First-principles data

scalar-relativistic Hartree-Fock gives an isolated neutral Si–Re atom pair (lowest electronic state found, relative to the separated-atom limit) (remark: not checked against measurements; lacks spin-orbit coupling, which matters here) an interatomic potential energy U(r) at r = 1.5 Å of 14.34 eV, an interatomic potential energy U(r) at r = 1.6 Å of 8.970 eV, an interatomic potential energy U(r) at r = 1.8 Å of 3.075 eV and an interatomic potential energy U(r) at r = 2 Å of 0.324 eV.
scalar-relativistic LDA gives an isolated pair of neutral Be and Cs atoms (lowest electronic state found, relative to the separate atoms) (remark: not checked against measurements) an interatomic potential energy U(r) at r = 0.125 Å of 9991.7 eV, an interatomic potential energy U(r) at r = 0.15 Å of 7298.5 eV, an interatomic potential energy U(r) at r = 0.2 Å of 4284.9 eV, an interatomic potential energy U(r) at r = 0.25 Å of 2687.4 eV, an interatomic potential energy U(r) at r = 0.3 Å of 1777.9 eV and an interatomic potential energy U(r) at r = 0.35 Å of 1237.8 eV.
scalar-relativistic Hartree-Fock predicts that an isolated neutral In–Sn atom pair (lowest electronic state found, relative to the separated-atom limit) (remark: not checked against measurements) has an interatomic potential energy U(r) at r = 1.4 Å of 51.52 eV, an interatomic potential energy U(r) at r = 1.5 Å of 34.28 eV, an interatomic potential energy U(r) at r = 1.6 Å of 23.04 eV, an interatomic potential energy U(r) at r = 1.8 Å of 10.60 eV, an interatomic potential energy U(r) at r = 2 Å of 4.561 eV and an interatomic potential energy U(r) at r = 2.2 Å of 1.346 eV.
scalar-relativistic LDA predicts that an isolated neutral Rb–Bi atom pair (lowest electronic state found, relative to the separated-atom limit) (remark: not checked against measurements) has an interatomic potential energy U(r) at r = 0.35 Å of 10414.1 eV, an interatomic potential energy U(r) at r = 0.4 Å of 7188.4 eV, an interatomic potential energy U(r) at r = 0.45 Å of 5053.0 eV, an interatomic potential energy U(r) at r = 0.5 Å of 3613.6 eV, an interatomic potential energy U(r) at r = 0.6 Å of 1985.8 eV and an interatomic potential energy U(r) at r = 0.7 Å of 1172.9 eV.